Calculated properties

## PdNaCsO2 [C2/m, #12]
r2SCAN results
remark: doubtful
hole effective mass (harmonic mean over directions): 2.694 m_0

## HfMgLi2Se4 [P2/m, #10]
r2SCAN results
hole effective mass (harmonic mean over directions): 0.429 m_0

## PtCaAs2O8 [C2/m, #12]
PBEsol results
remark: doubtful
hole effective mass (harmonic mean over directions): 2.484 m_0

## Sn3P4 [P-43m, #215]
r2SCAN results
hole effective mass (harmonic mean over directions): 0.408 m_0

## B5NAs4 [Imm2, #44]
optB86b-vdW results
hole effective mass (harmonic mean over directions): 0.242 m_0

## MgAg2SiSe4 [I-42m]
r2SCAN results
remark: doubtful
hole effective mass (harmonic mean over directions): 0.843 m_0

## InGaAl2P3Sb [Cm]
PBEsol results
hole effective mass (harmonic mean over directions): 0.208 m_0
GH: 37.86 GPa
Young's modulus (Voigt–Reuss–Hill average): 96.47 GPa
maximum zone-centre vibrational frequency of the computational cell: 428.0 cm-1
formation energy referenced to the Cm phases of In2Al2P3Sb and Ga2Al2P3Sb: -5.876 meV atom⁻¹
Voigt-Reuss-Hill Poisson ratio ν_VRH: 0.274

## MgCaLi2Br6 [R3, #146]
r2SCAN results
hole effective mass (harmonic mean over directions): 1.006 m_0
maximum zone-centre vibrational frequency of the computational cell: 281.4 cm-1

## MgPbSSe [C2/m, #12]
vdW-DF2 results
hole effective mass (harmonic mean over directions): 0.443 m_0

## B2NP [P-4m2, #115]
rSCAN results
hole effective mass (harmonic mean over directions): 0.279 m_0

## In3GaTe2SeS [Cm]
HSE06+D3(BJ) results
hole effective mass (harmonic mean over directions): 0.272 m_0
GH: 15.88 GPa
Young's modulus (Voigt–Reuss–Hill average): 40.17 GPa
maximum zone-centre vibrational frequency of the computational cell: 296.5 cm-1
formation energy referenced to the Cm phases of In3GaTe2Se2 and In3GaTe2S2: -1.137 meV atom⁻¹
Voigt-Reuss-Hill Poisson ratio ν_VRH: 0.265

## Na4ZnSb2 [R-3m]
r2SCAN results
hole effective mass (harmonic mean over directions): 0.620 m_0

## AlGaSe2 [P-6m2, #187]
vdW-DF2 results
hole effective mass (harmonic mean over directions): 0.247 m_0
GH: 14.06 GPa
Young's modulus (Voigt–Reuss–Hill average): 35.45 GPa
elastic stiffness constant C11: 76.97 GPa
elastic stiffness constant C12: 19.82 GPa

## Cd3MgS2Se2 [R3m, #160]
r2SCAN results
hole effective mass (harmonic mean over directions): 0.384 m_0

## SnIrTiLi [F-43m, #216]
PBEsol results
hole effective mass (harmonic mean over directions): 0.802 m_0
GH: 73.50 GPa
Young's modulus (Voigt–Reuss–Hill average): 190.8 GPa
elastic stiffness constant C11: 217.9 GPa
elastic stiffness constant C12: 126.7 GPa

## Al3ScGaN5 [P1, #1]
r2SCAN results
remark: doubtful
hole effective mass (harmonic mean over directions): 2.333 m_0